Simulation summary

[r²SCAN] orthorhombic LuScNb2Si2 (No. 51): density = 6.665 g/cm³, mean distance to the nearest neighbour = 2.775 Å
[r²SCAN] monoclinic Hf3O5 (No. 15): density = 10.09 g/cm³, mean distance to the nearest neighbour = 2.066 Å, lattice constant a = 10.79 Å, lattice constant b = 5.281 Å, lattice constant c = 7.773 Å, β of the conventional cell = 113.8 °
[r²SCAN] orthorhombic TiZr2Ru4Ge2Si2 (No. 71): density = 8.018 g/cm³, mean distance to the nearest neighbour = 2.526 Å, lattice constant a = 3.858 Å, lattice constant b = 6.771 Å, lattice constant c = 13.26 Å, mean distance from the Ti site to its 6 nearest neighbours = 2.791 Å
[r²SCAN] orthorhombic Ca2LaPt2PdGa3 (No. 38), at 9 GPa: density = 9.084 g/cm³, mean distance to the nearest neighbour = 2.701 Å, shortest distance from Ca to its first shell of neighbours = 2.874 Å, longest distance from Ca to its first shell of neighbours = 3.211 Å, change in volume = -8.292 %
[HSE06+D3] rhombohedral La2Te2S (No. 166): density = 5.268 g/cm³, mean distance to the nearest neighbour = 3.090 Å, lattice constant a = 4.469 Å, lattice constant c = 30.89 Å, mean distance from the La site to its 6 nearest neighbours = 3.104 Å
[r²SCAN] orthorhombic CaZrN2 (No. 74): density = 5.044 g/cm³, mean distance to the nearest neighbour = 2.295 Å, lattice constant a = 6.616 Å, lattice constant b = 9.470 Å, lattice constant c = 6.697 Å
[r²SCAN] cubic SrCaFeGeO6 (No. 216): density = 5.327 g/cm³, mean distance to the nearest neighbour = 2.048 Å, lattice constant a = 7.601 Å, mean distance from the Ge site to its 6 nearest neighbours = 1.885 Å
[r²SCAN] rhombohedral SrTl2As2 (No. 166): density = 7.088 g/cm³, mean distance to the nearest neighbour = 2.874 Å, lattice constant a = 4.376 Å, lattice constant c = 27.39 Å, mean distance from the Tl site to its 4 nearest neighbours = 2.816 Å